Simulation summary

compound	space group	expt.	theory	result
Sr5CaFe4O12	Amm2	-	r2SCAN+U	density 4.94 g/cm³; energy above competing phases 23 meV/atom
PbPt4Te3	Pm	-	r2SCAN-L	density 11.70 g/cm³; states at Fermi level 0.50 per eV per atom
ReB	P6̄m2, #187	-	r2SCAN	density 15.47 g/cm³; cohesive energy 7.18 eV/atom; states at Fermi level 0.263 per eV per atom
LiPt₅Cu₃	P3̄1m, #162	-	r2SCAN	density 15.67 g/cm³; energy above competing phases 13 meV/atom; cohesive energy 4.92 eV/atom; states at Fermi level 0.54 per eV per atom
KAgBeSiS₄	I4̄, #82	-	r2SCAN	density 3.15 g/cm³; cohesive energy 3.91 eV/atom
ZnUZr₂₂O₂₄N₁₆	Pm, #6	-	r2SCANh	density 5.31 g/cm³
CuHgBeAlTe₄	Pc, #7	-	r2SCAN	density 6.06 g/cm³; energy above competing phases 13 meV/atom; cohesive energy 2.97 eV/atom
HfAl₄C₄	R3̄m, #166	-	r2SCAN	density 5.27 g/cm³; cohesive energy 6.08 eV/atom
Mn₃InC	Pm3̄m, #221	-	r2SCAN	density 7.09 g/cm³; energy above competing phases -44 meV/atom; cohesive energy 4.05 eV/atom; states at Fermi level 0.47 per eV per atom
Sn	Pm-3m	Sn (A5, I41/amd): density 7.3 g/cm³ (298 K); Sn (phase not stated): cohesive energy 302 kJ/mol (heat of sublimation at 0 K, vapor pressure)	r2SCAN+rVV10	density 7.02 g/cm³; cohesive energy 3.37 eV/atom; states at Fermi level 0.534 per eV per atom
wurtzite AlSb	P63mc	AlSb (cubic, F-43m): density 4.26 g/cm³ (298 K); AlSb (zincblende, F-43m): cohesive energy 694 kJ/mol (298 K, atomization enthalpy from thermochemical data)	r2SCAN+rVV10	density 4.23 g/cm³; energy above competing phases 7 meV/atom; cohesive energy 3.50 eV/atom
Nb5N8	Cmm2	-	r2SCAN	density 6.97 g/cm³; energy above competing phases 151 meV/atom; cohesive energy 6.37 eV/atom; states at Fermi level 0.23 per eV per atom
Cu₃PSe₂S₂	C2, #5	-	r2SCAN	density 4.92 g/cm³; energy above competing phases 15 meV/atom; cohesive energy 3.53 eV/atom
La₆ThTi₄TcSb₆O₃₆	P321, #150	-	r2SCAN	density 5.83 g/cm³; cohesive energy 5.94 eV/atom
Al₂TeO₆	P3̄1m, #162	-	r2SCAN	density 5.53 g/cm³; energy above competing phases 90 meV/atom; cohesive energy 5.23 eV/atom
TlTa₄Sb₁₁O₃₂	P1, #1	-	r2SCAN	density 7.18 g/cm³; energy above competing phases 36 meV/atom; cohesive energy 5.07 eV/atom
BaSrCuScO3Te	P4/nmm	-	r2SCAN+rVV10	density 5.92 g/cm³; energy above competing phases 32 meV/atom; cohesive energy 5.60 eV/atom
NiPtTe₂	R3m, #160	-	r2SCAN+rVV10	density 9.89 g/cm³; energy above competing phases 79 meV/atom; cohesive energy 4.25 eV/atom; states at Fermi level 0.48 per eV per atom
AcAlO3	Pm-3m	-	r2SCAN	density 8.70 g/cm³; energy above competing phases -112 meV/atom; cohesive energy 6.72 eV/atom
Ba₁₅GdMnSc₁₅O₄₀	P1, #1	-	r2SCAN	density 5.34 g/cm³; energy above competing phases 39 meV/atom; cohesive energy 6.32 eV/atom
ZnIn₂(P₂S₆)₂	P2/c, #13	-	r2SCAN+rVV10	density 3.22 g/cm³; energy above competing phases 1 meV/atom; cohesive energy 3.56 eV/atom
Ba₃SiO	R3̄c, #167	-	r2SCAN+rVV10	density 5.00 g/cm³; energy above competing phases -28 meV/atom; cohesive energy 4.31 eV/atom
CsCu₂TaTe₂S₂	Ama2, #40	-	r2SCAN+rVV10	density 5.62 g/cm³; energy above competing phases 27 meV/atom; cohesive energy 4.33 eV/atom
Au₃TaTe₄	P4̄3m, #215	-	r2SCAN+rVV10	density 8.88 g/cm³; cohesive energy 3.92 eV/atom